{"compound": "amorphous 1:1:2 indium-gallium-zinc oxide", "system": "36 Zn atoms, defect-free, melt-quenched sample 8", "method": "LAK on r2SCAN geometries", "remark": "such values missed their lab check; a learned potential made the glass", "⁶⁷Zn C_Q magnitude averaged over all sites [MHz]": 22.2, "average absolute nuclear quadrupole coupling constant (C_Q) of ⁶⁷Zn for the 29 sites with 4-fold oxygen coordination [MHz]": 22.0, "average absolute nuclear quadrupole coupling constant (C_Q) of ⁶⁷Zn for the 7 sites with 5-fold oxygen coordination [MHz]": 23.0}
{"compound": "amorphous Ga-Zn oxide (Ga:Zn = 1:1)", "system": "36 Zn atoms, defect-free, quenched sample 3", "method": "r2SCAN with semicore states", "remark": "such values missed their lab check; a learned potential made the glass", "⁶⁷Zn C_Q magnitude averaged over all sites [MHz]": 23.9, "average absolute nuclear quadrupole coupling constant (C_Q) of ⁶⁷Zn for the 31 sites with 4-fold oxygen coordination [MHz]": 23.2, "average absolute nuclear quadrupole coupling constant (C_Q) of ⁶⁷Zn for the 3 sites with 5-fold oxygen coordination [MHz]": 12.3}
{"compound": "amorphous gallium zinc oxide with an atomic Ga:Zn ratio of 1:5", "system": "60 Zn atoms, defect-free, melt-quenched sample 7", "method": "r2SCAN with semicore states", "remark": "such values missed their lab check; a learned potential made the glass", "⁶⁷Zn C_Q magnitude averaged over all sites [MHz]": 22.8, "average absolute nuclear quadrupole coupling constant (C_Q) of ⁶⁷Zn for the 53 sites with 4-fold oxygen coordination [MHz]": 21.8, "average absolute nuclear quadrupole coupling constant (C_Q) of ⁶⁷Zn for the 5 sites with 5-fold oxygen coordination [MHz]": 21.7}
{"compound": "amorphous gallium zinc oxide with an atomic Ga:Zn ratio of 5:1", "system": "in the absence of defects", "method": "HSE06 on r2SCAN geometries", "remark": "such values missed their lab check; a learned potential made the glass", "mean size of the quadrupole coupling C_Q of ⁶⁷Zn, highest of 8 quenched samples [MHz]": 23.9, "1σ configurational spread of the mean ⁶⁷Zn quadrupole coupling magnitude C_Q among 8 quenched configurations [MHz]": 2.3, "gallium-71 mean absolute C_Q (average of 8 quenched samples) [MHz]": 17.0, "mean size of the quadrupole coupling C_Q of ⁷¹Ga, lowest of 8 quenched samples [MHz]": 15.8, "mean size of the quadrupole coupling C_Q of ⁷¹Ga, highest of 8 quenched samples [MHz]": 18.4, "1σ spread of the average magnitude of the ⁷¹Ga nuclear quadrupole coupling constant (C_Q) over 8 quenched structures [MHz]": 0.8}
{"compound": "amorphous indium zinc oxide with an atomic In:Zn ratio of 1:3", "system": "in the absence of defects", "method": "HSE06 on r2SCAN geometries", "remark": "such values missed their lab check; a learned potential made the glass", "mean size of the quadrupole coupling C_Q of ⁶⁷Zn, highest of 7 quenched samples [MHz]": 22.0, "1σ configurational spread of the mean ⁶⁷Zn quadrupole coupling magnitude C_Q among 7 quenched configurations [MHz]": 0.9}
{"compound": "amorphous indium zinc oxide with an atomic In:Zn ratio of 2:1", "system": "24 Zn atoms, defect-free, melt-quenched sample 4", "method": "r2SCAN with semicore states", "remark": "such values missed their lab check; a learned potential made the glass", "⁶⁷Zn C_Q magnitude averaged over all sites [MHz]": 20.2, "average absolute nuclear quadrupole coupling constant (C_Q) of ⁶⁷Zn for the 16 sites with 4-fold oxygen coordination [MHz]": 19.6, "average absolute nuclear quadrupole coupling constant (C_Q) of ⁶⁷Zn for the 8 sites with 5-fold oxygen coordination [MHz]": 21.6}
{"compound": "amorphous 1:4:1 indium-gallium-zinc oxide", "system": "12 Zn atoms, defect-free, melt-quenched sample 3", "method": "r2SCAN with semicore states", "remark": "such values missed their lab check; a learned potential made the glass", "⁶⁷Zn C_Q magnitude averaged over all sites [MHz]": 23.9, "average absolute nuclear quadrupole coupling constant (C_Q) of ⁶⁷Zn for the 9 sites with 4-fold oxygen coordination [MHz]": 24.7, "average absolute nuclear quadrupole coupling constant (C_Q) of ⁶⁷Zn for the 3 sites with 5-fold oxygen coordination [MHz]": 21.5}
{"compound": "amorphous indium zinc oxide with an atomic In:Zn ratio of 5:1", "system": "12 Zn atoms, defect-free, melt-quenched sample 6", "method": "r2SCAN with semicore states", "remark": "such values missed their lab check; a learned potential made the glass", "⁶⁷Zn C_Q magnitude averaged over all sites [MHz]": 22.0, "average absolute nuclear quadrupole coupling constant (C_Q) of ⁶⁷Zn for the 10 sites with 4-fold oxygen coordination [MHz]": 22.8}